DFT results

At the HSE06 level, TiCoF₆ (space group Fm3̄m, cubic) shows a net magnetization of 0.38 Bohr magnetons per atom.
At the optB86b-vdW level, Cu₂AgCo (space group P2/m, monoclinic) shows a net magnetization of 0.34 Bohr magnetons per atom.
At the r2SCAN level, CrPt3 (space group I4/mmm) (spins alternating (001) planes) shows a net magnetization of 0.00 Bohr magnetons per atom. Experimentally, CrPt3 (Cu3Au type, Pm-3m) has a saturation moment per atom of 0.545 μB (0 K, ordered state).
At the PBEsol level, ZnFe₃ (space group R3̄m, rhombohedral) (spins alternating (11-20) planes) shows a net magnetization of 0.00 Bohr magnetons per atom.
According to PBEsol, Co7Al (space group Fm-3m) (+2.25% biaxial strain in the (001) plane, other dimensions held) has a net magnetization of 1.25 Bohr magnetons per atom.
According to HISS, Ag₆Ti₂HfMg₃ (space group Cmmm, orthorhombic) (+2% uniaxial strain along [100], other dimensions held) has a net magnetization of 0.29 Bohr magnetons per atom.
At the r2SCAN level, LaCe2In2 (space group Imm2) (+0.8% uniaxial strain along [100]) shows a net magnetization of 0.38 Bohr magnetons per atom.
According to PBEsol, Fe₂WCSn (space group P4/mmm, tetragonal) (+2% biaxial strain in the (001) plane) has a net magnetization of 0.72 Bohr magnetons per atom.
At the PBEsol+SOC level, UGeSe (space group I4/mmm) (remark: doubtful) shows a net magnetization of 0.43 Bohr magnetons per atom.
According to PBEsol, Mn₄MgSe₂Te₃ (space group I4̄m2, tetragonal) (spins ferromagnetic) has a net magnetization of 1.97 Bohr magnetons per atom.
According to r2SCAN, Fe₃Mn (space group Pmma, orthorhombic) (+3% uniaxial strain along [100]) has a net magnetization of 2.92 Bohr magnetons per atom.
According to vdW-DF2, Tl2CrFCl3 (space group Immm) has a net magnetization of 0.57 Bohr magnetons per atom.
According to PBEsol, Cu₃Ni₆Ru₄Co₂ (space group C2/m, monoclinic) has a net magnetization of 0.23 Bohr magnetons per atom.
According to r2SCAN, CuNi₅ (space group P6̄m2, hexagonal) (+1.5% biaxial strain in the (0001) plane, other dimensions held) has a net magnetization of 0.59 Bohr magnetons per atom.
At the HLE16 level, MnZnBaO₄ (space group Fmm2, orthorhombic) shows a net magnetization of 0.00 Bohr magnetons per atom.
At the r2SCAN level, U4Ir4TlIn (space group P4/m) (+2.25% biaxial strain in the (001) plane) shows a net magnetization of 0.79 Bohr magnetons per atom.
At the LDA level, Fe3B2 (space group P4/mbm) (at 1.5 GPa) shows a net magnetization of 0.97 Bohr magnetons per atom.
According to HLE17, V₂MgO₅ (space group Cmcm, orthorhombic) (+3.38% shear strain between [001] and [100]) has a net magnetization of 0.25 Bohr magnetons per atom.
At the HSE12s level, CrRb₃Te₄ (space group I4̄3m, cubic) (-0.5% biaxial strain in the (001) plane) shows a net magnetization of 0.12 Bohr magnetons per atom.
According to r2SCAN, Co4PtRh3 (space group R3m) has a net magnetization of 1.27 Bohr magnetons per atom.
According to PBEsol+SOC, CoAg3Au3In5 (space group P3m1) has a net magnetization of 0.14 Bohr magnetons per atom.
At the r2SCAN level, Ni₅Ir₂Fe₃ (space group P3m1, trigonal) (+1.5% uniaxial strain along [0001]) shows a net magnetization of 1.28 Bohr magnetons per atom.
According to HSE06, Mn₆S₄SeTe (space group Cm, monoclinic) (+0.5% uniaxial strain along [001]) (remark: not the ground state) has a net magnetization of 2.50 Bohr magnetons per atom.
At the HSE06 level, corundum-type vanadium sesquioxide (+3.38% shear strain between [0001] and [11-20]) shows a net magnetization of 0.80 Bohr magnetons per atom.